{"compound": "BaCeO2(O2)", "space_group": "P42/mmc", "method": "r2SCAN", "ΔE_f [eV atom⁻¹]": -2.85}
{"compound": "Al1 As2 Cs2 Li1", "space_group": "Ibam", "method": "optB86b-vdW", "ΔE_f [eV atom⁻¹]": -0.71}
{"compound": "Ge2 Pa1 Ru2", "space_group": "I4/mmm", "method": "r2SCAN", "ΔE_f [eV atom⁻¹]": -0.60}
{"compound": "K3H(CO3)", "space_group": "R-3c", "method": "r2SCAN+rVV10", "ΔE_f [eV atom⁻¹]": -1.53}
{"compound": "Hf1 N8 Ti7", "space_group": "Fm-3m", "method": "revTPSS", "ΔE_f [eV atom⁻¹]": -1.82}
{"compound": "F16 O3 Te1 W4", "space_group": "P1", "method": "r2SCAN", "ΔE_f [eV atom⁻¹]": -2.63}
{"compound": "As4 Si1 Sn1 Sr2", "space_group": "C2/c", "method": "r2SCAN", "ΔE_f [eV atom⁻¹]": -0.74}
{"compound": "Al3 As6 Rb1 Sn2", "space_group": "I-4m2", "method": "r2SCAN+rVV10", "ΔE_f [eV atom⁻¹]": -0.39}
{"compound": "Mn1 Os3 Y2", "space_group": "P6_3/mmc", "method": "r2SCAN", "ΔE_f [eV atom⁻¹]": -0.32}
{"compound": "Mo2N", "space_group": "C2/m", "method": "r2SCAN", "ΔE_f [eV atom⁻¹]": -0.35, "observed": "Mo2N (phase not stated): formation enthalpy -19.5 kcal/mol, or -0.282 eV/atom (298.15 K, combustion calorimetry)"}
{"compound": "α-Li3N", "method": "r2SCAN", "ΔE_f [eV atom⁻¹]": -0.45, "observed": "formation enthalpy -164 kJ/mol"}
{"compound": "Ag2CdSnPo4", "space_group": "I-42m", "method": "r2SCAN+rVV10", "ΔE_f [eV atom⁻¹]": -0.04}
{"compound": "Au5 Zn1", "space_group": "C2/m", "method": "LDA", "ΔE_f [eV atom⁻¹]": -0.09}
{"compound": "Sc2 Te4 Zr1", "space_group": "P2_1/m", "method": "PBEsol", "ΔE_f [eV atom⁻¹]": -1.15}
{"compound": "Ag3 H4 I3 Si4", "space_group": "P-1", "method": "r2SCAN", "ΔE_f [eV atom⁻¹]": -0.11}
{"compound": "Nb1 O7 Y3", "space_group": "C222_1", "method": "r2SCAN", "ΔE_f [eV atom⁻¹]": -3.65}
{"compound": "Ir1 La1 Re1 Si2", "space_group": "I-4m2", "method": "r2SCAN", "ΔE_f [eV atom⁻¹]": -0.82}
{"compound": "BaGa12O19", "space_group": "P63mc", "method": "r2SCAN", "ΔE_f [eV atom⁻¹]": -2.17}
{"compound": "Cu1 O6 Pd1 V1", "space_group": "P4_2nm", "method": "r2SCAN", "ΔE_f [eV atom⁻¹]": -1.20}
{"compound": "Ta2TeSe3", "space_group": "P63/mmc", "method": "r2SCAN", "ΔE_f [eV atom⁻¹]": -0.80}
{"compound": "Ta8Pt2C7", "space_group": "R-3m", "method": "r2SCAN", "ΔE_f [eV atom⁻¹]": -0.65}
{"compound": "Cs2GeTe3", "space_group": "C2/m", "method": "r2SCAN", "ΔE_f [eV atom⁻¹]": -0.76}
{"compound": "Ba4 Ge1 O6", "space_group": "R-3c", "method": "r2SCAN", "ΔE_f [eV atom⁻¹]": -2.60}
{"compound": "Mo1 S4 Zn1", "space_group": "I-4", "method": "vdW-DF3-opt2", "ΔE_f [eV atom⁻¹]": -0.44}